DFT results

the reaction Ir(acac)2* + O* → Ir(acac)* + CH3C(O)2CHC(CH3)O* on Ir(111), acac: acetylacetonate by RPBE//rev-vdW-DF2 (remark: the saddle is only one stage's, and another may be higher; a lower path, on which other bonds change too, may exist; a much lower path may exist; DFT didn't follow the whole path) -> activation barrier from reactants adsorbed at infinite separation 2.66 eV
SiBr2N(CH3)2 adsorbed on Si-terminated ZrSi2(021) (axes c < a < b) by RPBE//rev-vdW-DF2 (remark: the same calculation in rev-vdW-DF2 missed its lab check) -> ΔE_form against gas-phase CH4, NH3, SiH4, HBr and H2 0.43 eV
TaN in P-6m2, Ru migration by the vacancy mechanism, on Ta's site, paired with a vacancy of Ta by r²SCAN (remark: this method missed its lab check) -> extrinsic diffusion activation energy (fixed vacancy concentration) 2.35 eV
alpha-quartz O2Si in P3_221, trigonal, substitutional Re on the Si site, N↑ − N↓ equivalent to 1 μB at q = 0 and 2 μB at q = -1, higher-lying local minimum at q = -1 by HISS (remark: from an extrapolated curve; such barriers missed their lab check, and real ones can be far lower) -> classical electron trapping barrier from configuration-coordinate potential energy curves, defect charge 0 before capture 0.14 eV